A Zn atom (bonded to 3 O at 1.86 to 1.91 Å; 3.0 Å from the defect's centre; 1.6 Å into the amorphous InGaZn4O7 from the interface) at an O vacancy with added S (charge +6; 0.9 Å into the amorphous Al2O3 from the interface) in a stack of amorphous Al2O3 on amorphous InGaZn4O7 was studied in r²SCAN ΔSCF on HSE06 geometries (remark: atoms' shifts narrowly missed their lab check; one small model of the interface; includes a wider rearrangement of the stack; an unsure alignment; atoms move off their sites; the passivant doesn't stay bonded at the defect), where its core-level Zn 2p binding-energy shift (relative to the mean line inside the amorphous InGaZn4O7 without the defect) equals 1.65 eV.
Within DFT-PBEsol, hexagonal beryllia in P63mc (B4 structure, tensile axis ∥ [0001], uniaxial stress state) is found to have a true tensile stress (at 10.9% tensile strain) of 33.5 GPa and a true tensile stress (at 12.5% tensile strain) of 32.4 GPa.
Within rev-vdW-DF2//r²SCAN+rVV10, the etch step (*N)2(*NH)SiF + HCl(g) → (*N)2SiClF···*NH2 (HCl adding across the Si-N back bond (to *NH)) on (0001) surface of β-Si3N4 with 6.0 NH2 nm⁻² and 6.0 NH nm⁻² (1.50 nm^2 surface supercell) (remark: not checked against measurements; a proton is already shared or passed in the adsorbed state) is found to have an adsorption energy before reaction (negative if bound) of -1.00 eV.
Within HSE06+D3(BJ)//r²SCAN+rVV10, Fe_6 on clean rutile TiO2(110) (most stable cluster geometry obtained, surface reaction not included) (remark: the same calculation in r2SCAN+rVV10 missed its lab check; the program warned about an electronic state; depends on the slab's thickness) is found to have a binding energy per atom against isolated adatoms (positive if bound) of 0.39 eV, a binding energy per atom against free atoms (positive if bound) of 2.45 eV and an energy to split into adsorbed clusters of 4 and 2 atoms of 0.30 eV.
planar-constrained hexagonal h-GaN with 8.33% of the cations replaced by Ca and 8.33% by Si (pinned to the wurtzite polymorph's (0001) surface mesh, biaxial in-plane strain of -2%, cation disorder from a single Ga40Ca4Si4N48 SQS) was studied in r²SCAN+rVV10 (remark: not checked against measurements), where its energy relative to the wurtzite film equals 633.2 meV per formula unit.
an extra Cl atom in amorphous W2C (in one cell, at the most stable site, with nearby atoms W 2.36, W 2.36, W 2.44, W 2.50, C 2.63, W 2.88 Å away) was studied in DFT-r2SCAN (remark: a most stable site has a host atom moved to another place, and a lower one may have been missed; a learned potential made the glass), where its Bader charge of Cl equals -0.74 e, its rough partial volume of Cl equals 15.1 Å³ and its largest displacement of a host atom (one of C) equals 2.50 Å.
Within rev-vdW-DF2, adsorbed CH3CH(CH2)CH3 on Al/Cu-terminated θ-CuAl2(101) (cell cross-section 1.41 nm^2) (remark: not checked against measurements; at best metastable in rev-vdW-DF2; may be far too high, as forms that rebuild the surface were set aside) is found to have a mean formation energy per adsorbate (7.1 per nm², against CH4(g) and H2(g)) of 4.06 eV.
N on O's site near the interface of amorphous Al2O3 on amorphous In3GaZn2O8 (6.9 Å into the amorphous In3GaZn2O8 from interface 1, at a site bonded to 1 Ga + 1 In + 2 Zn) was studied in DFT-HSE06 (remark: one site in one model), where its net spin moment (charge state +5) equals 0.00 μB, its length of the N atom's shortest bond, to O (charge state +5) equals 1.225 Å and its intrinsic atomic orbital (IAO) charge of the N atom (charge state +5) equals 0.38 e.
an unsupported (110) slab of rutile TiO2 (space group P42/mnm) containing 6 cation layers (2×1 supercell, non-passivated, 2 Dy_Ti and 1 V_O in each 38 Å² cell, dopants placed in the interior (middle) layers) was studied in r²SCAN on r²SCAN+rVV10 geometries (remark: not checked against measurements), where its solution energy (taking up bixbyite Dy2O3 and giving off rutile TiO2) equals 0.786 eV per Dy and its magnitude of the change on doping in the vacuum-level step equals 0.69 eV.
A neutral Ga atom on In's site in clean InAs(110) surface (periodic surface cell, 1.57 nm²) was studied in rev-vdW-DF2//r²SCAN+rVV10 (remark: r2SCAN+rVV10 missed its lab check), where its segregation energy from the sixth atomic layer to the top atomic layer (negative if favourable) equals 0.06 eV, its segregation energy from the sixth atomic layer to the second atomic layer (negative if favourable) equals 0.01 eV, its segregation energy from the sixth atomic layer to the third atomic layer (negative if favourable) equals -0.01 eV and its segregation energy from the sixth atomic layer to the fourth atomic layer (negative if favourable) equals 0.00 eV.
The reaction O-TiCl3* + H2O → O-TiCl2(OH)* + HCl (co-reactant's ligand exchange; following O-H* + TiCl4 → O-TiCl3* + HCl; the grafted Ti is bonded to one O and one OH of the surface) on amorphous HfO2 with 6.7 × 10¹⁴ OH groups/cm² (slab area 1.19 nm² per cell) was studied in transition-state theory on r²SCAN+rVV10 (remark: this method missed its lab check on barriers; one patch of a glass that a learned potential made; the products lie above the transition state), where its log10 of the rate constant of crossing the barrier in s⁻¹ (from the adsorbed state, 300 °C) equals 8.1 and its log10 of the rate constant of crossing the barrier in s⁻¹ (from the adsorbed state, 400 °C) equals 8.7.
An O atom (bonded to 2 In and 1 Ga; 3.44 Å from the defect) at interstitial H (charge -1; as H on metal; nearest metals In at 1.9 Å, In at 1.9 Å, Ga at 2.3 Å, In at 3.2 Å and Ga at 3.3 Å) in non-crystalline In-Ga oxide of metal composition In:Ga = 2:1 was studied in HSE06 on r²SCAN geometries (remark: such values missed their lab check; a learned potential made the glass; usually not the lowest form at this charge), where its quadrupole coupling C_Q of ¹⁷O equals 4.86 MHz.
The reaction SnCl2(g) → SnCl2* (addition to dangling bonds; the Sn atom bridges the two sites) at the two atoms of one dimer (bare Ge and bare Ge) on clean Ge(001)-2×1 (2.56 nm² cell) was studied in HSE06-D3(BJ)//r²SCAN+rVV10 (remark: not checked against measurements), where its reaction energy (from the separated reactants to the product) equals -1.23 eV.
An In atom (neighbours O at 2.05, 2.05, 2.15, 2.24 and 2.28 Å; nearest metal Zn at 3.06 Å) in a-InGaZnO (In:Ga:Zn = 2:1:3) (quenched sample no. 4, free of defects) was studied in LAK ΔSCF on r²SCAN geometries (remark: not checked against measurements; a learned potential made the glass), where its core-level In 3d binding-energy shift (relative to its element's mean in the defect-free film) equals 0.12 eV.
An O atom (bonded to 1 In and 2 Ga; 3.21 Å from the defect) at an O vacancy with one H 2.6 Å away (charge -1; as H on metal; the missing O was bonded to 3 In; the metals nearest to the vacant site are In at 1.5 Å, In at 2.0 Å, In at 2.3 Å, Ga at 3.1 Å and Zn at 3.2 Å) in amorphous In-Ga-Zn oxide (In:Ga:Zn = 2:3:1) was studied in HSE06 on r²SCAN geometries (remark: such values missed their lab check; a learned potential made the glass; metals trap two of the electrons, and in HSE06 such forms are almost never as stable as charge +1), where its quadrupole coupling C_Q of ¹⁷O equals 6.09 MHz.
Within ωB97X-D3(BJ), gaseous PtF5I is found to have a dipole moment of 7.63 D.